DFT results

LDA gives KO$_3$Cl phase II a Hill shear modulus of 16.48 GPa, a Hill-averaged Young's modulus of 41.35 GPa, an elastic stiffness constant C$_{11}$ of 64.97 GPa, an elastic stiffness constant C$_{12}$ of 19.69 GPa and an elastic stiffness constant C$_{13}$ of 21.46 GPa.
PBEsol predicts that ZrHfCa$_2$O$_6$ (space group Fm$\bar{3}$m, #225) has a ΔE$_f$ of -3.3 eV/atom.
r²SCAN predicts that wurtzite CdTe (Cmc21 symmetry before relaxation) has a θ$_D$ from elastic constants of 158.2 K. In experiments on CdTe (sphalerite, F-43m), the Debye temperature is 158 K (best fit to thermal property data).
PET-OMat-S (machine-learned potential) gives Ni$_2$RuTiSi$_8$ (space group P2/m, #10) an average volume per atom of 15 Å^3/atom.